Relaxed structures from a DFT study of interstitial C near the interface of amorphous Al2O3 on amorphous InGaZn4O7

They can include metastable forms and reference structures, such as a clean host or a free molecule. Learned potentials proposed many of the starting structures, and made any amorphous part.

A periodic cell (Al52CGa11In11O155Zn44, charge +2), relaxed in r2SCAN:
274
Lattice="11 0 0 0 11 0 0 0 25.5228" pbc="T T T"
Al 3.62 1.33 0.084
Zn 3.62 4.417 0.054
O 5.567 3.964 0.187
O 8.533 7.694 0.179
Zn 0.565 1.275 0.408
Al 10.655 4.585 0.405
Zn 2.175 7.027 0.412
Zn 10.485 7.841 0.402
Zn 5.058 8.604 0.399
Ga 6.616 0.459 0.527
O 6.942 9.677 0.591
In 7.509 5.755 0.699
O 3.168 8.844 0.755
O 2.973 5.609 1.385
O 5.982 7.159 1.425
Zn 8.581 2.271 1.466
O 3.95 1.858 1.727
O 10.373 1.538 1.925
O 6.835 1.335 2.13
O 7.737 3.949 2.114
O 0.85 7.58 2.059
In 7.722 8.415 2.144
O 10.818 4.503 2.194
In 5.682 3.172 2.325
Zn 4.433 6.499 2.395
Zn 1.361 5.685 2.599
O 8.667 6.574 2.577
Zn 2.326 8.906 2.637
O 1.661 10.702 2.949
Zn 10.709 10.866 2.884
O 9.511 9.342 2.982
Ga 3.036 0.951 3.087
Zn 0.316 2.787 3.213
O 4.842 4.864 3.34
Zn 10.471 7.666 3.521
O 3.764 7.905 3.602
In 8.935 4.81 3.672
O 6.928 9.551 3.673
Zn 6.312 0.578 3.849
O 2.151 2.443 3.814
O 4.395 10.955 3.812
O 5.445 2.481 4.424
Zn 5.213 8.965 4.448
O 1.938 5.468 4.457
Ga 8.627 9.989 4.632
In 3.404 3.846 4.714
O 10.276 0.137 4.843
O 10.195 3.368 4.752
Zn 5.731 5.755 4.844
O 0.928 8.382 4.81
O 9.949 6.313 5.059
Zn 2.602 7.298 5.083
O 7.553 5.013 5.298
Zn 1 10.315 5.329
O 7.658 0.429 5.353
O 6.352 7.388 5.578
Zn 4.351 0.615 5.663
In 0.367 4.844 5.782
O 8.911 8.635 5.849
Zn 9.444 1.586 5.916
Ga 8.121 6.856 5.954
O 2.488 0.311 6.13
O 4.658 4.662 6.113
In 6.461 3.246 6.196
O 5.003 9.769 6.222
In 10.765 7.953 6.583
O 1.865 3.629 6.659
O 3.285 7.706 6.832
Zn 6.642 10.787 6.907
Zn 1.576 1.696 7.01
O 5.444 1.462 7.056
O 8.226 2.478 7.148
Zn 5.417 8.147 7.249
Zn 2.99 9.639 7.279
O 0.844 9.533 7.359
O 0.565 6.195 7.471
O 10.758 1.525 7.573
O 8.728 6.865 7.776
Zn 4.695 5.131 7.987
O 6.251 4.027 8.233
Zn 2.348 6.853 8.245
O 6.788 9.568 8.388
Zn 9.744 2.893 8.53
Ga 2.004 3.887 8.52
Zn 0.099 10.852 8.539
Zn 4.271 1.219 8.575
O 5.618 6.754 8.552
Zn 7.035 2.343 8.783
O 2.613 2.173 8.881
Zn 7.308 5.605 8.868
O 3.898 10.32 8.882
Zn 10.226 5.763 8.988
O 3.126 5.188 9.14
In 8.364 8.486 9.21
O 0.424 4.047 9.411
O 8.81 4.46 9.361
O 9.601 10.132 9.635
O 5.742 1.372 9.931
O 2.217 7.791 9.872
Zn 5.702 10.204 10.005
O 8.628 2.021 10.07
O 1.234 0.015 10.169
O 10.299 7.184 10.362
Zn 5.534 7.259 10.407
O 7.516 7.064 10.477
In 2.877 9.624 10.609
Ga 8.588 0.33 10.726
In 2.187 1.747 10.961
Ga 8.46 3.66 11.11
Ga 0.981 7.287 11.099
Zn 3.459 5.147 11.191
O 4.755 8.836 11.204
O 7.266 10.204 11.199
O 6.635 3.889 11.318
Zn 10.927 10.144 11.302
Ga 5.429 2.484 11.354
Zn 0.434 4.37 11.371
O 3.731 3.223 11.502
O 3.496 0.318 11.738
Zn 8.88 6.905 11.849
O 9.648 4.9 11.853
O 1.682 5.792 12.041
O 4.927 6.138 11.96
O 0.657 2.59 12.112
O 0.992 8.816 12.11
O 9.676 0.242 12.232
Zn 6.433 5.243 12.749
O 8.468 2.586 12.867
Zn 4.76 7.87 12.962
Zn 7.675 9.756 12.996
O 5.642 1.608 13.074
Ga 10.155 1.862 13.082
Al 4.105 0.583 13.342
O 9.002 8.367 13.388
O 7.994 6.054 13.597
Zn 9.734 5.221 13.79
O 3.01 7.587 13.82
Zn 10.895 8.591 13.753
Zn 4.266 3.294 14.006
Al 2.04 6.116 13.973
O 3.114 1.722 14.135
Ga 7.113 2.358 14.097
O 6.317 8.402 14.063
Zn 1.484 2.737 14.156
O 6.17 4.011 14.309
O 2.699 4.481 14.255
O 0.298 6.667 14.321
O 4.229 10.065 14.255
O 0.139 1.233 14.429
O 10.586 3.715 14.456
O 7.162 10.755 14.609
Al 7.764 7.481 14.67
Al 2.847 9.019 14.829
O 1.202 9.662 14.799
Al 5.748 9.801 15.235
Al 0.336 10.997 15.572
O 7.9 1.932 15.757
O 9.683 10.339 15.947
Al 8.13 0.198 15.996
Al 5.967 4.833 15.964
O 6.888 6.478 16.02
O 4.527 3.227 16.09
O 4.403 5.666 16.056
O 1.98 6.07 16.145
Al 0.347 6.703 16.146
O 9.027 7.63 16.092
Al 10.773 3.792 16.18
Al 3.003 4.41 16.167
O 1.509 3.282 16.302
O 3.288 8.658 16.462
O 5.31 0.204 16.563
O 10.188 5.438 16.607
O 6.415 8.98 16.674
O 7.547 4.322 16.872
Al 8.435 5.917 16.905
Al 9.775 8.933 17.025
O 0.875 0.586 17.072
Al 4.852 1.837 17.086
O 0.423 8.257 17.066
Al 8.026 2.684 17.443
O 9.916 2.887 17.372
Al 3.525 6.391 17.465
Al 1.639 2.03 17.56
O 7.742 0.058 17.742
Al 6.429 7.536 17.74
Al 2.069 8.796 17.683
O 3.316 1.604 17.972
O 3.08 4.673 18.037
Al 6.09 10.294 17.956
O 6.236 2.448 18.077
O 5.114 6.53 18.375
O 7.838 6.6 18.44
O 2.58 7.39 18.59
O 9.482 9.477 18.673
O 2.289 10.135 18.789
O 1.15 2.952 19.012
O 5.97 8.848 19.039
O 8.653 2.018 19.133
Al 8.891 0.204 19.227
Al 10.27 2.864 19.205
O 5.173 0.211 19.348
Al 3.419 0.414 19.27
O 9.75 4.782 19.414
O 0.529 6.159 19.442
Al 6.027 3.039 19.697
Al 2.781 3.991 19.651
O 6.641 4.694 19.988
C 10.912 5.249 19.995
Al 5.294 5.889 19.998
O 10.634 0.301 20.143
O 4.235 2.999 20.117
Al 8.227 5.744 20.055
Al 10 8.663 20.125
O 0.746 8.615 20.227
Al 1.174 10.337 20.241
Al 2.02 7.265 20.255
O 9.179 7.204 20.448
O 3.651 5.559 20.489
Al 5.084 8.613 20.544
O 7.815 10.757 20.594
O 2.457 0.491 20.777
Al 6.181 0.294 20.891
O 10.482 2.748 21.018
O 3.353 8.37 20.968
O 5.908 7.12 21.13
O 6.192 2.042 21.163
O 2.17 3.941 21.438
Al 0.432 4.097 21.519
O 9.578 9.254 21.745
O 5.343 9.937 21.655
Al 10.81 1.192 21.83
Al 4.576 2.554 21.838
O 8.489 5.555 21.989
O 1.813 6.629 21.973
Al 9.02 7.309 22.208
Al 3.258 5.287 22.308
Al 8.379 10.451 22.318
O 0.739 10.497 22.405
Al 2.389 0.431 22.584
O 9.252 1.051 22.64
O 4.08 1.12 22.715
Al 3.02 8.019 22.72
O 4.735 4.046 22.769
O 1.218 1.86 22.922
O 6.831 0.288 23.031
Al 5.973 7.189 23.044
O 7.611 7.973 22.983
O 10.785 4.642 23.069
O 4.215 6.741 23.053
O 10.468 7.476 23.241
O 7.544 3.369 23.405
Al 8.93 4.578 23.37
Al 10.577 9.347 23.398
O 3.183 9.857 23.41
Al 5.072 10.52 23.386
Al 7.896 1.647 23.587
Al 0.842 6.309 23.587
O 2.245 4.961 23.854
Al 1.614 3.249 23.998
Al 6.039 4.226 23.994
O 8.931 9.904 23.993
O 6.577 5.874 24.146
O 5.685 8.811 24.085
O 1.975 7.796 24.157
Al 7.664 8.836 24.592
O 3.105 2.755 24.794
Al 2.119 9.562 24.967
O 5.016 0.367 25.09
O 0.319 9.468 25.068
O 9.056 4.719 25.162
O 7.974 1.465 25.311
O 0.44 3.127 25.321
O 2.155 0.336 25.433
O 0.383 6.095 25.377

A periodic cell (Al52CGa11In11O155Zn44, charge +2), relaxed in r2SCAN:
274
Lattice="11 0 0 0 11 0 0 0 25.5228" pbc="T T T"
Al 3.629 1.32 0.011
Zn 3.535 4.375 0.097
O 5.507 3.979 0.178
O 8.564 7.684 0.194
Zn 0.558 1.243 0.399
Al 10.593 4.55 0.362
Zn 5.07 8.604 0.362
Ga 6.652 0.447 0.502
Zn 2.133 7.013 0.46
O 7.023 9.676 0.531
Zn 10.475 7.819 0.592
In 7.479 5.708 0.789
O 3.201 8.834 0.795
O 2.933 5.589 1.405
O 5.951 7.139 1.366
Zn 8.585 2.246 1.47
O 3.929 1.854 1.667
O 10.373 1.504 1.915
O 6.823 1.306 2.111
O 7.713 3.888 2.148
O 0.854 7.552 2.132
In 7.72 8.407 2.12
O 10.781 4.462 2.163
In 5.662 3.14 2.318
Zn 4.415 6.491 2.384
Zn 1.315 5.63 2.611
O 8.532 6.518 2.583
Zn 2.363 8.917 2.668
O 1.671 10.712 2.778
Zn 10.738 10.827 2.877
Ga 3.027 0.95 3.041
O 9.524 9.306 2.958
Zn 0.3 2.75 3.2
O 4.838 4.855 3.315
Zn 10.507 7.7 3.628
O 3.772 7.89 3.61
O 6.919 9.558 3.628
In 8.926 4.777 3.678
O 2.146 2.432 3.785
O 4.358 10.958 3.812
Zn 6.274 0.579 3.851
O 5.438 2.481 4.401
O 1.947 5.452 4.453
Zn 5.241 8.93 4.455
Ga 8.606 9.992 4.595
O 10.191 3.334 4.746
In 3.407 3.818 4.706
O 10.261 0.127 4.82
Zn 5.73 5.732 4.821
O 0.923 8.391 4.893
O 9.958 6.276 5.016
Zn 2.591 7.292 5.084
O 7.648 0.428 5.333
O 7.551 5.002 5.307
Zn 0.899 10.296 5.474
O 6.334 7.374 5.554
Zn 4.293 0.541 5.685
In 0.378 4.806 5.758
O 8.918 8.604 5.757
Zn 9.431 1.57 5.92
Ga 8.105 6.849 5.912
O 4.655 4.654 6.097
O 2.443 0.246 6.182
In 6.444 3.226 6.197
O 5.063 9.768 6.202
O 1.869 3.582 6.642
In 10.714 7.915 6.656
O 3.287 7.742 6.816
Zn 6.643 10.818 6.919
O 5.396 1.464 7.027
Zn 1.563 1.661 7.058
O 8.206 2.451 7.152
Zn 5.394 8.168 7.247
O 0.603 6.148 7.423
O 0.751 9.521 7.442
Zn 2.902 9.612 7.387
O 10.734 1.491 7.586
O 8.781 6.911 7.719
Zn 4.709 5.138 7.965
O 6.262 4.043 8.223
Zn 2.373 6.815 8.199
O 6.783 9.615 8.421
Zn 9.734 2.867 8.548
Ga 2.002 3.866 8.503
O 5.621 6.769 8.531
Zn 4.271 1.221 8.584
Zn 0.066 10.864 8.661
Zn 7.046 2.366 8.801
O 2.596 2.156 8.889
Zn 7.306 5.625 8.874
Zn 10.25 5.727 8.922
O 3.877 10.336 8.909
O 3.135 5.162 9.107
In 8.379 8.523 9.179
O 8.813 4.479 9.338
O 0.418 4.028 9.39
O 9.542 10.166 9.714
O 2.35 7.801 9.794
O 5.733 1.431 9.929
O 8.605 2.067 10.102
Zn 5.715 10.255 10.063
O 10.41 7.198 10.179
O 1.176 0.017 10.274
O 7.534 7.079 10.42
Zn 5.535 7.309 10.382
In 2.861 9.659 10.671
Ga 8.57 0.387 10.833
In 2.167 1.757 10.974
Ga 1.054 7.334 10.968
Ga 8.457 3.728 11.112
Zn 3.513 5.164 11.134
O 4.769 8.867 11.214
O 6.638 3.972 11.343
Zn 0.411 4.447 11.335
O 7.199 10.342 11.337
Ga 5.439 2.548 11.351
Zn 10.813 10.038 11.441
O 3.736 3.261 11.51
O 3.546 0.389 11.734
Zn 8.986 6.968 11.72
O 9.632 5.016 11.841
O 4.944 6.175 11.941
O 1.713 5.838 11.972
O 1.189 8.822 12.03
O 0.724 2.721 12.129
O 9.756 0.429 12.236
O 9.395 8.633 12.656
Zn 6.493 5.372 12.767
O 8.501 2.733 12.888
Zn 4.756 7.901 12.951
Zn 7.737 9.58 13.027
O 5.686 1.699 13.084
Ga 10.203 2.017 13.093
Al 4.17 0.637 13.337
O 8.016 6.259 13.658
Zn 10.987 8.57 13.709
Zn 9.694 5.36 13.812
Al 2.057 6.154 13.805
O 3.028 7.614 13.845
Zn 4.307 3.374 14.007
Ga 7.128 2.488 14.079
Zn 1.573 2.82 14.125
O 6.295 8.28 14.143
O 3.196 1.774 14.171
O 4.257 10.074 14.181
O 6.201 4.134 14.342
O 2.73 4.573 14.276
O 0.214 1.396 14.429
O 10.605 3.857 14.398
O 0.384 6.691 14.352
O 7.167 10.585 14.604
O 1.189 9.743 14.706
Al 2.832 9.095 14.783
Al 7.581 7.358 15.001
Al 5.705 9.74 15.251
Al 0.381 0.104 15.507
O 7.783 1.884 15.721
O 9.035 7.938 15.817
Al 8.107 0.167 15.928
O 9.74 10.516 15.917
O 4.57 3.262 16.113
Al 10.775 3.836 16.118
Al 5.942 4.772 16.078
O 4.438 5.706 16.133
Al 3 4.47 16.195
Al 0.401 6.709 16.177
O 1.516 3.335 16.284
O 2.005 6.077 16.348
O 7.017 6.366 16.365
O 3.256 8.871 16.425
O 5.29 0.163 16.525
O 10.158 5.501 16.644
O 6.273 8.859 16.71
Al 9.832 9.034 16.874
O 0.944 0.593 17.027
Al 4.809 1.788 17.04
O 7.413 4.149 16.998
O 0.442 8.283 17.052
O 9.869 2.87 17.204
Al 1.617 2.066 17.535
Al 7.971 2.524 17.453
Al 8.508 5.472 17.466
Al 3.535 6.361 17.559
Al 2.088 8.87 17.681
O 7.71 10.951 17.672
Al 6.47 7.488 17.869
Al 6.041 10.233 17.932
O 3.291 1.62 17.965
O 6.152 2.306 18.14
O 3.136 4.637 18.104
O 5.115 6.528 18.485
O 2.698 7.51 18.608
O 9.538 9.432 18.583
O 7.845 6.621 18.747
O 2.224 10.184 18.833
O 8.746 1.854 18.997
O 1.049 2.997 18.959
Al 10.152 2.997 19.066
O 9.145 4.527 19.057
O 6.066 8.845 19.115
Al 8.9 0.102 19.156
O 5.092 0.133 19.318
Al 3.354 0.448 19.292
O 0.888 5.981 19.517
Al 5.726 2.975 19.677
Al 2.542 4.037 19.677
Al 10.142 8.537 19.937
O 6.385 4.579 20.067
Al 8.021 5.389 20.095
Al 5.178 5.881 20.094
O 10.646 0.227 20.248
O 3.972 2.952 20.199
O 0.838 8.579 20.242
C 10.912 5.821 20.293
O 9.993 6.783 20.321
Al 2.185 7.255 20.286
Al 1.198 10.294 20.351
O 3.519 5.609 20.547
O 7.794 10.831 20.529
Al 5.127 8.612 20.583
Al 6.145 0.275 20.803
O 2.468 0.451 20.867
O 10.344 2.894 20.921
O 6.013 1.992 21.138
O 3.423 8.361 21.052
O 5.874 7.088 21.199
O 9.217 8.938 21.354
O 1.896 4.051 21.455
Al 0.145 4.292 21.536
Al 10.741 1.351 21.707
O 5.371 9.955 21.663
O 8.406 5.634 21.833
Al 4.437 2.479 21.883
O 1.817 6.7 22.055
Al 9.045 7.336 22.152
Al 8.423 10.407 22.18
Al 3.128 5.281 22.357
O 0.789 10.272 22.496
O 9.258 1.026 22.569
Al 2.338 0.34 22.677
O 4.012 1.08 22.84
O 4.603 3.998 22.778
Al 3.03 7.995 22.803
O 1.137 1.798 22.864
O 6.886 0.226 23.056
O 10.529 4.788 23.106
Al 5.982 7.118 23.072
O 7.647 7.825 23.064
O 4.207 6.67 23.167
O 10.47 7.537 23.201
O 7.455 3.309 23.349
Al 8.594 4.758 23.438
Al 5.107 10.491 23.393
O 3.241 9.779 23.472
Al 7.924 1.608 23.559
Al 0.766 6.318 23.631
Al 10.712 9.299 23.586
O 9.024 9.814 23.81
Al 1.551 3.198 23.945
O 2.104 4.935 23.867
Al 5.939 4.128 23.976
O 6.744 5.69 23.996
O 5.721 8.763 24.067
O 1.931 7.801 24.233
Al 7.732 8.81 24.56
O 3.048 2.755 24.768
Al 2.15 9.538 25.029
O 5.041 0.334 25.101
O 8.952 4.683 25.216
O 2.152 0.344 25.299
O 8.023 1.448 25.291
O 0.366 3.086 25.258
O 0.334 9.459 25.256
O 0.307 6.099 25.412

A periodic cell (Al52CGa11In11O155Zn44, charge +2), relaxed in r2SCAN:
274
Lattice="11 0 0 0 11 0 0 0 25.5228" pbc="T T T"
Zn 3.597 4.415 0.047
Al 3.627 1.343 0.081
O 5.546 3.95 0.175
O 8.55 7.726 0.168
Zn 0.564 1.305 0.368
Al 10.665 4.593 0.38
Zn 2.189 7.044 0.439
Zn 10.5 7.876 0.407
Zn 5.074 8.627 0.401
Ga 6.633 0.485 0.522
O 6.965 9.704 0.583
In 7.538 5.782 0.689
O 3.188 8.872 0.776
O 2.981 5.612 1.393
O 5.997 7.176 1.419
Zn 8.597 2.291 1.465
O 3.954 1.874 1.723
O 10.393 1.554 1.907
O 6.85 1.355 2.127
O 7.748 3.972 2.096
O 0.865 7.597 2.061
In 7.738 8.434 2.136
O 10.837 4.498 2.166
In 5.69 3.19 2.315
Zn 4.449 6.51 2.39
Zn 1.363 5.69 2.6
O 8.686 6.587 2.561
Zn 2.347 8.919 2.656
Zn 10.72 10.885 2.874
O 9.526 9.355 2.975
O 1.67 10.708 2.977
Ga 3.046 0.962 3.086
Zn 0.327 2.797 3.209
O 4.853 4.877 3.34
Zn 10.485 7.68 3.526
O 3.78 7.906 3.612
In 8.939 4.826 3.667
O 6.938 9.562 3.668
Zn 6.32 0.595 3.85
O 2.16 2.451 3.814
O 4.406 10.968 3.814
O 5.462 2.495 4.417
O 1.942 5.473 4.458
Zn 5.233 8.967 4.456
Ga 8.637 9.998 4.628
O 10.2 3.382 4.739
In 3.413 3.855 4.71
O 10.281 0.15 4.836
Zn 5.734 5.765 4.85
O 0.938 8.385 4.816
O 9.957 6.319 5.055
Zn 2.612 7.3 5.092
O 7.56 5.027 5.296
Zn 1.008 10.322 5.32
O 7.661 0.43 5.358
O 6.355 7.398 5.586
Zn 4.352 0.608 5.67
In 0.371 4.848 5.784
O 8.921 8.639 5.839
Zn 9.444 1.586 5.921
Ga 8.125 6.866 5.959
O 2.491 0.312 6.142
O 4.66 4.67 6.115
In 6.465 3.252 6.196
O 5.006 9.769 6.227
In 10.77 7.956 6.589
O 1.863 3.629 6.665
O 3.283 7.705 6.847
Zn 6.646 10.785 6.912
Zn 1.571 1.697 7.011
O 5.447 1.462 7.058
O 8.227 2.484 7.147
Zn 5.417 8.15 7.261
Zn 2.979 9.637 7.294
O 0.844 9.538 7.362
O 0.565 6.195 7.477
O 10.756 1.523 7.579
O 8.732 6.877 7.78
Zn 4.69 5.128 7.995
O 6.249 4.027 8.231
Zn 2.348 6.848 8.261
O 6.789 9.564 8.393
Zn 9.737 2.895 8.532
Ga 1.998 3.882 8.527
Zn 0.096 10.849 8.549
Zn 4.268 1.209 8.572
O 5.613 6.752 8.56
Zn 7.022 2.341 8.787
O 2.615 2.171 8.891
Zn 7.305 5.609 8.872
O 3.896 10.313 8.898
Zn 10.222 5.762 8.995
O 3.125 5.177 9.153
In 8.368 8.491 9.231
O 0.416 4.043 9.414
O 8.802 4.462 9.367
O 9.608 10.133 9.652
O 5.728 1.359 9.94
O 2.213 7.781 9.891
Zn 5.706 10.198 10.014
O 8.616 2.018 10.061
O 1.238 0.003 10.174
O 10.295 7.175 10.377
Zn 5.531 7.256 10.417
O 7.513 7.061 10.484
In 2.877 9.612 10.628
Ga 8.597 0.336 10.741
In 2.19 1.731 10.963
Ga 8.446 3.649 11.113
Ga 0.975 7.281 11.119
Zn 3.448 5.129 11.208
O 4.756 8.833 11.224
O 7.277 10.198 11.2
O 6.618 3.871 11.317
Zn 10.938 10.166 11.34
Ga 5.424 2.455 11.375
Zn 0.429 4.354 11.378
O 3.729 3.202 11.546
O 3.457 0.291 11.797
O 9.641 4.877 11.861
Zn 8.877 6.886 11.857
O 4.918 6.129 11.963
O 0.675 2.577 12.121
O 1.673 5.779 12.053
O 0.992 8.813 12.13
O 9.678 0.263 12.248
Zn 6.423 5.228 12.747
O 8.434 2.554 12.852
Zn 4.744 7.85 12.976
Zn 7.703 9.752 12.994
O 5.628 1.563 13.086
Ga 10.152 1.898 13.127
Al 4.089 0.536 13.395
O 9.006 8.352 13.401
O 7.982 6.037 13.592
Zn 9.738 5.212 13.802
Zn 10.905 8.58 13.772
O 3.006 7.541 13.857
Zn 4.249 3.281 13.997
Al 2.01 6.082 14.002
Ga 7.092 2.344 14.092
Zn 1.513 2.673 14.145
O 6.317 8.4 14.056
O 3.151 1.685 14.233
O 6.139 3.993 14.299
O 2.671 4.44 14.256
O 0.257 6.64 14.305
O 4.205 10.014 14.334
O 0.181 1.163 14.404
O 10.528 3.607 14.385
O 7.175 10.751 14.607
Al 7.748 7.46 14.664
Al 2.856 8.928 14.919
O 1.231 9.61 14.866
Al 5.775 9.795 15.228
Al 0.349 10.964 15.591
O 7.896 1.937 15.75
O 9.68 10.322 15.937
Al 8.146 0.208 15.987
Al 5.901 4.806 15.962
O 4.35 5.674 16.033
O 6.839 6.458 16.003
O 4.532 3.245 16.118
Al 10.729 3.716 16.108
O 1.897 6.024 16.114
Al 0.255 6.658 16.147
O 8.985 7.611 16.104
Al 2.972 4.401 16.181
O 1.474 3.259 16.287
O 10.071 5.358 16.431
O 5.311 0.2 16.562
O 3.226 8.44 16.567
O 6.399 8.978 16.678
O 7.472 4.3 16.89
Al 8.365 5.884 16.89
O 0.36 8.225 17.047
Al 9.732 8.921 17.025
O 0.841 0.581 17.096
Al 4.831 1.825 17.085
O 9.893 2.871 17.354
Al 3.451 6.469 17.397
Al 7.995 2.673 17.452
Al 1.617 2.024 17.563
O 7.754 0.073 17.735
Al 6.386 7.538 17.737
Al 1.956 8.706 17.761
O 3.292 1.572 17.964
O 3.063 4.684 18.023
Al 6.101 10.303 17.959
O 6.215 2.413 18.093
O 5.017 6.606 18.374
O 7.772 6.588 18.427
O 2.38 7.245 18.621
O 9.496 9.502 18.673
O 2.247 10.071 18.811
O 1.139 2.977 18.999
O 8.661 2.042 19.145
O 6.002 8.861 19.05
Al 8.911 0.228 19.226
Al 3.386 0.358 19.244
Al 10.264 2.912 19.177
C 10.649 5.755 19.171
O 5.147 0.193 19.342
O 9.665 4.8 19.37
Al 2.731 4.019 19.635
Al 5.967 3.061 19.681
O 6.562 4.717 19.969
Al 5.221 5.918 19.977
O 4.192 3.05 20.117
O 0.568 5.59 20.084
Al 8.139 5.756 20.055
Al 9.993 8.627 20.094
O 10.656 0.349 20.157
O 0.732 8.534 20.231
Al 2.077 7.204 20.334
Al 1.16 10.285 20.33
O 9.118 7.208 20.432
O 3.574 5.618 20.503
Al 5.108 8.63 20.552
O 7.812 10.794 20.577
O 2.47 0.47 20.764
Al 6.171 0.315 20.875
O 10.504 2.888 20.992
O 3.371 8.377 20.979
O 6.155 2.062 21.138
O 5.897 7.114 21.125
Al 0.431 4.281 21.424
O 2.148 3.956 21.481
O 9.574 9.263 21.705
O 5.363 9.952 21.661
Al 10.82 1.299 21.775
Al 4.55 2.57 21.829
O 8.447 5.568 21.963
O 1.847 6.669 22.054
Al 9.016 7.324 22.197
O 0.791 10.426 22.349
Al 8.403 10.49 22.284
Al 3.262 5.302 22.35
Al 2.404 0.412 22.565
O 9.278 1.099 22.606
O 4.08 1.129 22.707
O 4.726 4.063 22.766
Al 3.042 8.044 22.759
O 1.219 1.817 22.9
O 6.852 0.319 23.02
O 10.771 4.762 22.983
O 7.617 7.974 22.988
O 4.232 6.754 23.08
Al 5.986 7.193 23.052
O 10.47 7.504 23.227
Al 8.92 4.607 23.344
O 7.545 3.382 23.393
Al 10.592 9.359 23.369
O 3.207 9.868 23.426
Al 5.094 10.543 23.387
Al 7.92 1.667 23.582
Al 0.841 6.342 23.612
Al 1.626 3.245 23.93
O 2.244 4.969 23.881
Al 6.036 4.228 23.996
O 8.945 9.933 23.954
O 5.702 8.832 24.086
O 6.588 5.873 24.151
O 1.992 7.822 24.2
Al 7.682 8.867 24.578
O 3.093 2.751 24.771
O 0.321 9.5 25.05
Al 2.127 9.579 24.988
O 5.033 0.394 25.085
O 9.069 4.739 25.132
O 0.415 3.141 25.232
O 8 1.483 25.306
O 0.379 6.118 25.382
O 2.163 0.347 25.454
